Compound & Space group & Theory & Unscreened plasma energy of free electrons [eV] & Least unscreened plasma energy over polarisations [eV] & Lowest plasmon [eV] & Sunlight absorbed by an opaque piece [%] & Daylight through a 10 nm film [%] & Width of hyperbolic range [eV] \\
\hline
Ti2PdIn & P4/mmm & r²SCAN & 3.57 & 2.60 & 12.44 & 45 & 24 & 0.00 \\